DFT results

Calculations on TiBr2(ad) + H(ad) → TiBr(ad) + HBr(ad) on TiSi2(021) (C49 phase, Si termination, a < c < b) with rev-vdW-DF2 (remark: this method puts whole depositions too far uphill) yield an energy change of the surface reaction, each species adsorbed on its own of 1.43 eV.
With PBE0-D3(BJ)//ωB97X-D3(BJ), we obtain for fragmentation of a free CoBr molecule into Co⁺ + Br⁻ by inelastic electron scattering (remark: not checked against measurements; the double hybrid and the other functionals disagree) an Eth (thermochemical, 0 K) of 7.75 eV.
Calculations on Me3Al on the unpassivated GaN(10-10) surface (coverage 1.01 per nm², reacted: split into AlCH3 (on Ga and N) and 2 × CH3 (on Ga), 2 Al-C bonds opened) with r²SCAN+rVV10 (remark: not checked against measurements; counts from the monomer, though the vapour can be largely dimers; other products may be lower) yield an E_ads for reactive adsorption from the gas phase (negative if exothermic) of -3.42 eV.
Calculations on RhSn2 (I4/mcm) (r2SCAN structure) with HSE06 + Boltzmann transport with a constant mean free path (remark: the same calculation in r2SCAN missed its lab check) yield an apparent carrier density 1/(e·abs(⟨RH⟩)) at 295 K of 3.11 ×10²² cm⁻³ and a Hall mobility at 295 K normalized to a 1 nm mean free path of 1.34 cm² V⁻¹ s⁻¹.
With r²SCAN+rVV10, we obtain for H2O adsorbed on a full inhibitor layer of bis(dimethylamino)dimethylsilane (bound by SiMe2(NMe2)2 + H* → SiC4H12N* + C2H7N; 1.7 per nm²) on amorphous HfO2 with 6.7 OH per nm² (1.19 nm² cell) (remark: this method missed its lab check on layers' densities and losses; one patch of a glass that a learned potential made) a molecular adsorption energy, E(surface + molecule) − E(surface) − E(molecule) of -0.62 eV.
Calculations on the gas-phase dissociative electron attachment e⁻ + SeMe(iPr) → Se(iPr)⁻ + CH3 with ωB97M-V//ωB97X-D3(BJ) (remark: not checked against measurements) yield an Eth (thermochemical, 0 K) of 0.81 eV.
With r²SCAN ΔSCF on r²SCAN+rVV10 geometries, we obtain for a surface Ti atom (bonded to 5 N, and to N of the adsorbate; 0.1 Å below the adsorbate-free surface's top heavy atom; one of 2 alike) beside reacted NF3 (split into N (on N and Ti) and 3 × F (on Ti)) on clean TiN(100) (surface coverage 0.86 nm⁻²) (remark: its lab check passed, but had no case like this; its calibration, in a metal, may not carry over; other products may be lower) a BE(Ti 2p3/2) relative to the Fermi edge with single-line experimental calibration of 454.89 eV.
With LAK on r²SCAN geometries, we obtain for an In atom (bonded to 5 O; 2.52 Å from the defect) at an O vacancy holding one H (charge +1; as H on metal; the missing O was bonded to 1 In and 2 Zn; nearest metals Zn at 1.5 Å, Zn at 1.6 Å, In at 2.5 Å, Ga at 2.9 Å and Zn at 3.4 Å) in reduced-density amorphous InGaZnO4 (ρ = 5.53 g cm⁻³) (remark: such values missed their lab check, which had only other elements; a learned potential made the glass) a ¹¹⁵In nuclear quadrupole coupling constant (C_Q) of 149 MHz.
With HSE06 on r²SCAN geometries, we obtain for a Ga atom (neighbours O at 1.82, 1.84, 1.90 and 1.91 Å; nearest metal In at 3.17 Å; 2.36 Å from the defect) at interstitial H (charge +1; as a hydroxyl; nearest metals Ga at 2.4 Å, In at 2.7 Å, Ga at 3.0 Å, Ga at 3.0 Å and In at 3.1 Å) in amorphous In-Ga oxide (In:Ga = 1:1) (remark: such values missed their lab check; a learned potential made the glass) a ⁷¹Ga quadrupole coupling C_Q (eQV_zz/h) of -25.1 MHz and an electric field gradient asymmetry parameter of 0.17.
Calculations on an O atom (bonded to 4 Zn; 3.27 Å from the defect) at interstitial H (charge +1; as a hydroxyl; nearest metals Zn at 2.5 Å, Zn at 2.5 Å, Zn at 2.7 Å, Zn at 2.9 Å and Zn at 3.2 Å) in amorphous Ga-Zn-O with Ga:Zn = 1:2 with r²SCAN (remark: such values missed their lab check; a learned potential made the glass; includes a lasting rearrangement of the glass) yield an electric quadrupole coupling constant C_Q of the O-17 nucleus of 1.79 MHz and an electric field gradient asymmetry parameter of 0.26.
With RPBE//rev-vdW-DF2, we obtain for the dissociation of adsorbed hfac into CF2C(O)CHC(CF3)O* and F* on Cu(111) (hfac: hexafluoroacetylacetonate) (remark: not checked against measurements) an energy change of the surface reaction, each species adsorbed on its own of 0.69 eV.
Calculations on a full inhibitor layer of butyl(dimethylamino)dimethylsilane (bound by SiMe2(nBu)(NMe2) + H* → SiC6H15* + C2H7N) on amorphous SiO2 with 4.1×10¹⁴ OH/cm² (1.45 nm² supercell, coverage of 2.1 molecules/nm²) with optB88-vdW//r²SCAN+rVV10 (remark: r2SCAN+rVV10 missed its lab check on layers' densities and losses; one patch of a glass that a learned potential made; the slab has a lower form) yield a reaction energy per molecule, averaged over the layer of -1.41 eV and a reaction energy of putting back the most weakly held molecule of -1.56 eV.